Computed values

According to r²SCAN, monoclinic AlSi₄Y₄ [C2/m] has an average Y Bader charge of 1.52 e, an average Al Bader charge of 0.59 e and an average Si Bader charge of -1.66 e.
At the r²SCAN+rVV10 level, monoclinic CdNaSbTe₃ [P2₁/m] shows an average Na Bader charge of 0.86 e, an average Cd Bader charge of 0.50 e, an average Sb Bader charge of 0.68 e and an average Te Bader charge of -0.68 e.
At the r²SCAN level, monoclinic As₄NiPd₃TiZr₂ [Pm] shows an average Zr Bader charge of 1.68 e, an average Ti Bader charge of 1.44 e, an average Ni Bader charge of -0.15 e, an average Pd Bader charge of -0.47 e and an average As Bader charge of -0.81 e.
According to r²SCAN+rVV10, orthorhombic Au₂S₃Si [Pnnm] has an average Au Bader charge of 0.17 e, an average Si Bader charge of 2.65 e and an average S Bader charge of -1.00 e.
At the r²SCAN level, tetragonal AlMoP [I4mm] shows an average Mo Bader charge of -0.54 e, an average Al Bader charge of 1.75 e and an average P Bader charge of -1.20 e.
According to r²SCAN, monoclinic Ru₂Sc₅ [C2/c] has an average Sc Bader charge of 1.26 e and an average Ru Bader charge of -3.16 e.
At the r²SCAN level, tetragonal Cr₃NiPt₁₂ [P4/mmm] shows an average Cr Bader charge of 1.19 e, an average Ni Bader charge of 0.53 e and an average Pt Bader charge of -0.34 e.
At the r²SCAN level, Ba2Cu2Sn [C2/c] shows an average Ba Bader charge of 1.13 e, an average Cu Bader charge of -0.56 e and an average Sn Bader charge of -1.14 e.
At the r²SCAN+rVV10 level, triclinic C₁₄H₁₃Cl₂NO₃ [P1̄] shows an average C Bader charge of 0.21 e, an average H Bader charge of 0.11 e, an average O Bader charge of -1.05 e, an average N Bader charge of -0.68 e and an average Cl Bader charge of -0.24 e.
At the r²SCAN level, orthorhombic FeNi₂Zn [Cmmm] shows an average Fe Bader charge of 0.38 e, an average Ni Bader charge of -0.31 e and an average Zn Bader charge of 0.24 e.
According to r²SCAN+U, Ca2Fe2O5 [Fmmm] has an average Ca Bader charge of 1.59 e, an average Fe Bader charge of 1.81 e and an average O Bader charge of -1.36 e.
According to r²SCAN+rVV10, orthorhombic AgGdRbTe₃ [Cmcm] has an average Rb Bader charge of 0.79 e, an average Ag Bader charge of 0.00 e, an average Gd Bader charge of 1.72 e and an average Te Bader charge of -0.84 e.